Simulation summary

Formula, System, Theory, Result
two-atom system of uncharged Be and Tc in free space, "lowest electronic state found, spin-unrestricted", scalar-relativistic r2SCAN, ⟨S^2⟩ at 0.1 Å separation 0.75; ⟨S^2⟩ at 0.125 Å separation 0.75; ⟨S^2⟩ at 0.15 Å separation 0.75; ⟨S^2⟩ at 0.2 Å separation 0.75; ⟨S^2⟩ at 0.25 Å separation 0.75; ⟨S^2⟩ at 0.3 Å separation 0.75
an isolated pair of neutral He and Os atoms, "lowest electronic state found, spin-unrestricted", scalar-relativistic r2SCAN, ⟨S^2⟩ at 1.4 Å separation 2.17; ⟨S^2⟩ at 1.5 Å separation 2.28; ⟨S^2⟩ at 1.6 Å separation 2.41; ⟨S^2⟩ at 1.8 Å separation 6.01; ⟨S^2⟩ at 2 Å separation 6.01; ⟨S^2⟩ at 2.2 Å separation 6.01
an isolated pair of neutral B and Zr atoms, "lowest electronic state found, spin-unrestricted", scalar-relativistic r2SCAN, ⟨S^2⟩ at 0.125 Å separation 3.75; ⟨S^2⟩ at 0.15 Å separation 3.75; ⟨S^2⟩ at 0.2 Å separation 3.75; ⟨S^2⟩ at 0.25 Å separation 3.75; ⟨S^2⟩ at 0.3 Å separation 3.75; ⟨S^2⟩ at 0.35 Å separation 3.75
two-atom system of uncharged He and Pd in free space, "lowest electronic state found, spin-unrestricted", scalar-relativistic r2SCAN, ⟨S^2⟩ at 0.3 Å separation 0.00; ⟨S^2⟩ at 0.35 Å separation 0.00; ⟨S^2⟩ at 0.4 Å separation 0.00; ⟨S^2⟩ at 0.45 Å separation 0.00; ⟨S^2⟩ at 0.5 Å separation 0.00; ⟨S^2⟩ at 0.6 Å separation 0.00
an isolated pair of neutral Ge and Cs atoms, "lowest electronic state found, spin-unrestricted", scalar-relativistic r2SCAN, ⟨S^2⟩ at 1.3 Å separation 0.76; ⟨S^2⟩ at 1.4 Å separation 0.76; ⟨S^2⟩ at 1.5 Å separation 0.76; ⟨S^2⟩ at 1.6 Å separation 0.76; ⟨S^2⟩ at 1.8 Å separation 0.76; ⟨S^2⟩ at 2 Å separation 0.76
two-atom system of uncharged Li and Pt in free space, "lowest electronic state found, spin-unrestricted", scalar-relativistic r2SCAN, ⟨S^2⟩ at 1.5 Å separation 0.75; ⟨S^2⟩ at 1.6 Å separation 0.76; ⟨S^2⟩ at 1.8 Å separation 0.76
an isolated pair of neutral C and S atoms, "lowest electronic state found, spin-unrestricted", scalar-relativistic r2SCAN, ⟨S^2⟩ at 0.35 Å separation 2.00; ⟨S^2⟩ at 0.4 Å separation 2.00; ⟨S^2⟩ at 0.45 Å separation 2.00; ⟨S^2⟩ at 0.5 Å separation 2.00; ⟨S^2⟩ at 0.6 Å separation 2.01; ⟨S^2⟩ at 0.7 Å separation 2.01
two-atom system of uncharged Li and Mo in free space, "lowest electronic state found, spin-unrestricted", scalar-relativistic r2SCAN, ⟨S^2⟩ at 0.1 Å separation 3.75; ⟨S^2⟩ at 0.125 Å separation 3.75; ⟨S^2⟩ at 0.15 Å separation 3.75; ⟨S^2⟩ at 0.2 Å separation 3.75; ⟨S^2⟩ at 0.25 Å separation 3.75; ⟨S^2⟩ at 0.3 Å separation 3.75
two-atom system of uncharged N and Mn in free space, "lowest electronic state found, spin-unrestricted", scalar-relativistic r2SCAN, ⟨S^2⟩ at 0.125 Å separation 2.00; ⟨S^2⟩ at 0.15 Å separation 2.00; ⟨S^2⟩ at 0.2 Å separation 0.00; ⟨S^2⟩ at 0.25 Å separation 0.00; ⟨S^2⟩ at 0.3 Å separation 0.00; ⟨S^2⟩ at 0.35 Å separation 0.00
two-atom system of uncharged Si and Tc in free space, "lowest electronic state found, spin-unrestricted", scalar-relativistic r2SCAN, ⟨S^2⟩ at 0.2 Å separation 3.75; ⟨S^2⟩ at 0.25 Å separation 3.75; ⟨S^2⟩ at 0.3 Å separation 3.75; ⟨S^2⟩ at 0.35 Å separation 3.75; ⟨S^2⟩ at 0.4 Å separation 0.75; ⟨S^2⟩ at 0.45 Å separation 0.75
two-atom system of uncharged In and Au in free space, "lowest electronic state found, spin-unrestricted", scalar-relativistic r2SCAN, ⟨S^2⟩ at 0.9 Å separation 2.01; ⟨S^2⟩ at 1 Å separation 2.01; ⟨S^2⟩ at 1.1 Å separation 2.01; ⟨S^2⟩ at 1.2 Å separation 2.01; ⟨S^2⟩ at 1.3 Å separation 2.02; ⟨S^2⟩ at 1.4 Å separation 2.01
two-atom system of uncharged K and Os in free space, "lowest electronic state found, spin-unrestricted", scalar-relativistic r2SCAN, ⟨S^2⟩ at 1.3 Å separation 0.76; ⟨S^2⟩ at 1.4 Å separation 0.75; ⟨S^2⟩ at 1.5 Å separation 0.75; ⟨S^2⟩ at 1.6 Å separation 0.76; ⟨S^2⟩ at 1.8 Å separation 0.77; ⟨S^2⟩ at 2 Å separation 3.81
two-atom system of uncharged Tc and W in free space, "lowest electronic state found, spin-unrestricted", scalar-relativistic r2SCAN, ⟨S^2⟩ at 1.4 Å separation 0.76; ⟨S^2⟩ at 1.5 Å separation 0.76; ⟨S^2⟩ at 1.6 Å separation 0.78; ⟨S^2⟩ at 1.8 Å separation 0.81; ⟨S^2⟩ at 2 Å separation 2.11
two-atom system of uncharged Mn and As in free space, "lowest electronic state found, spin-unrestricted", scalar-relativistic r2SCAN, ⟨S^2⟩ at 0.25 Å separation 2.01; ⟨S^2⟩ at 0.3 Å separation 2.00; ⟨S^2⟩ at 0.35 Å separation 0.00; ⟨S^2⟩ at 0.4 Å separation 0.00; ⟨S^2⟩ at 0.45 Å separation 0.00; ⟨S^2⟩ at 0.5 Å separation 0.00
an isolated pair of neutral Be and Rb atoms, "lowest electronic state found, spin-unrestricted", scalar-relativistic r2SCAN, ⟨S^2⟩ at 2.4 Å separation 0.77; ⟨S^2⟩ at 2.6 Å separation 0.76; ⟨S^2⟩ at 2.8 Å separation 0.77; ⟨S^2⟩ at 3 Å separation 0.77
two-atom system of uncharged Cu and Nb in free space, "lowest electronic state found, spin-unrestricted", scalar-relativistic r2SCAN, ⟨S^2⟩ at 0.7 Å separation 6.04; ⟨S^2⟩ at 0.8 Å separation 6.04; ⟨S^2⟩ at 0.9 Å separation 6.04; ⟨S^2⟩ at 1 Å separation 6.03; ⟨S^2⟩ at 1.1 Å separation 6.03; ⟨S^2⟩ at 1.2 Å separation 6.02
two-atom system of uncharged Sb and Re in free space, "lowest electronic state found, spin-unrestricted", scalar-relativistic r2SCAN, ⟨S^2⟩ at 0.4 Å separation 2.01; ⟨S^2⟩ at 0.45 Å separation 1.15; ⟨S^2⟩ at 0.5 Å separation 2.00; ⟨S^2⟩ at 0.6 Å separation 0.00; ⟨S^2⟩ at 0.7 Å separation 0.00; ⟨S^2⟩ at 0.8 Å separation 0.00
an isolated pair of neutral Ni and Lu atoms, "lowest electronic state found, spin-unrestricted", scalar-relativistic r2SCAN, ⟨S^2⟩ at 0.3 Å separation 8.75; ⟨S^2⟩ at 0.35 Å separation 8.76; ⟨S^2⟩ at 0.4 Å separation 8.76; ⟨S^2⟩ at 0.45 Å separation 3.82; ⟨S^2⟩ at 0.5 Å separation 3.76; ⟨S^2⟩ at 0.6 Å separation 3.75
two-atom system of uncharged H and Ir in free space, "lowest electronic state found, spin-unrestricted", scalar-relativistic r2SCAN, ⟨S^2⟩ at 0.07 Å separation 2.00; ⟨S^2⟩ at 0.1 Å separation 2.00; ⟨S^2⟩ at 0.125 Å separation 2.00; ⟨S^2⟩ at 0.15 Å separation 2.00; ⟨S^2⟩ at 0.2 Å separation 2.00; ⟨S^2⟩ at 0.25 Å separation 2.00
two-atom system of uncharged He and Ga in free space, "lowest electronic state found, spin-unrestricted", scalar-relativistic r2SCAN, ⟨S^2⟩ at 2.2 Å separation 0.76; ⟨S^2⟩ at 2.4 Å separation 0.76; ⟨S^2⟩ at 2.6 Å separation 0.76; ⟨S^2⟩ at 2.8 Å separation 0.76
two-atom system of uncharged Na and In in free space, "lowest electronic state found, spin-unrestricted", scalar-relativistic r2SCAN, ⟨S^2⟩ at 0.2 Å separation 0.00; ⟨S^2⟩ at 0.25 Å separation 0.00; ⟨S^2⟩ at 0.3 Å separation 0.00; ⟨S^2⟩ at 0.35 Å separation 0.00; ⟨S^2⟩ at 0.4 Å separation 2.01; ⟨S^2⟩ at 0.45 Å separation 0.00
two-atom system of uncharged Mo and Lu in free space, "lowest electronic state found, spin-unrestricted", scalar-relativistic r2SCAN, ⟨S^2⟩ at 1.4 Å separation 0.75; ⟨S^2⟩ at 1.5 Å separation 0.76; ⟨S^2⟩ at 1.6 Å separation 0.76; ⟨S^2⟩ at 1.8 Å separation 3.79; ⟨S^2⟩ at 2 Å separation 3.88; ⟨S^2⟩ at 2.2 Å separation 3.97
an isolated pair of neutral C and Se atoms, "lowest electronic state found, spin-unrestricted", scalar-relativistic r2SCAN, ⟨S^2⟩ at 0.4 Å separation 2.00; ⟨S^2⟩ at 0.45 Å separation 2.00; ⟨S^2⟩ at 0.5 Å separation 2.00; ⟨S^2⟩ at 0.6 Å separation 2.00; ⟨S^2⟩ at 0.7 Å separation 2.00; ⟨S^2⟩ at 0.8 Å separation 0.00
two-atom system of uncharged La and Ir in free space, "lowest electronic state found, spin-unrestricted", scalar-relativistic r2SCAN, ⟨S^2⟩ at 1.5 Å separation 0.00; ⟨S^2⟩ at 1.6 Å separation 0.00; ⟨S^2⟩ at 1.8 Å separation 0.00; ⟨S^2⟩ at 2 Å separation 0.00
two-atom system of uncharged Kr and Os in free space, "lowest electronic state found, spin-unrestricted", scalar-relativistic r2SCAN, ⟨S^2⟩ at 0.35 Å separation 2.05; ⟨S^2⟩ at 0.4 Å separation 0.00; ⟨S^2⟩ at 0.45 Å separation 0.00; ⟨S^2⟩ at 0.5 Å separation 0.00; ⟨S^2⟩ at 0.6 Å separation 0.00; ⟨S^2⟩ at 0.7 Å separation 0.00
two-atom system of uncharged Si and Sr in free space, "lowest electronic state found, spin-unrestricted", scalar-relativistic r2SCAN, ⟨S^2⟩ at 0.2 Å separation 2.00; ⟨S^2⟩ at 0.25 Å separation 2.01; ⟨S^2⟩ at 0.3 Å separation 2.01; ⟨S^2⟩ at 0.35 Å separation 2.00; ⟨S^2⟩ at 0.4 Å separation 2.00; ⟨S^2⟩ at 0.45 Å separation 2.00
an isolated pair of neutral Na and Cl atoms, "lowest electronic state found, spin-unrestricted", scalar-relativistic r2SCAN, ⟨S^2⟩ at 1.5 Å separation 0.00; ⟨S^2⟩ at 1.6 Å separation 0.00; ⟨S^2⟩ at 1.8 Å separation 0.00; ⟨S^2⟩ at 2 Å separation 0.00
an isolated pair of neutral W and Pb atoms, "lowest electronic state found, spin-unrestricted", scalar-relativistic r2SCAN, ⟨S^2⟩ at 1.6 Å separation 2.44; ⟨S^2⟩ at 1.8 Å separation 6.12; ⟨S^2⟩ at 2 Å separation 6.22; ⟨S^2⟩ at 2.2 Å separation 6.44; ⟨S^2⟩ at 2.4 Å separation 6.30; ⟨S^2⟩ at 2.6 Å separation 6.54
two-atom system of uncharged Sn and I in free space, "lowest electronic state found, spin-unrestricted", scalar-relativistic r2SCAN, ⟨S^2⟩ at 0.35 Å separation 0.75; ⟨S^2⟩ at 0.4 Å separation 0.75; ⟨S^2⟩ at 0.45 Å separation 0.75; ⟨S^2⟩ at 0.5 Å separation 0.76; ⟨S^2⟩ at 0.6 Å separation 1.74; ⟨S^2⟩ at 0.7 Å separation 8.75
an isolated pair of neutral Be and In atoms, "lowest electronic state found, spin-unrestricted", scalar-relativistic r2SCAN, ⟨S^2⟩ at 0.125 Å separation 0.76; ⟨S^2⟩ at 0.15 Å separation 0.76; ⟨S^2⟩ at 0.2 Å separation 0.76; ⟨S^2⟩ at 0.25 Å separation 0.76; ⟨S^2⟩ at 0.3 Å separation 0.76; ⟨S^2⟩ at 0.35 Å separation 0.76
two-atom system of uncharged S and Tc in free space, "lowest electronic state found, spin-unrestricted", scalar-relativistic r2SCAN, ⟨S^2⟩ at 0.25 Å separation 0.87; ⟨S^2⟩ at 0.3 Å separation 0.93; ⟨S^2⟩ at 0.35 Å separation 3.76; ⟨S^2⟩ at 0.4 Å separation 3.75; ⟨S^2⟩ at 0.45 Å separation 3.75; ⟨S^2⟩ at 0.5 Å separation 3.75
two-atom system of uncharged Ca and Se in free space, "lowest electronic state found, spin-unrestricted", scalar-relativistic r2SCAN, ⟨S^2⟩ at 1.2 Å separation 2.00; ⟨S^2⟩ at 1.3 Å separation 0.20; ⟨S^2⟩ at 1.4 Å separation 2.00; ⟨S^2⟩ at 1.5 Å separation 2.00; ⟨S^2⟩ at 1.6 Å separation 0.00; ⟨S^2⟩ at 1.8 Å separation 0.00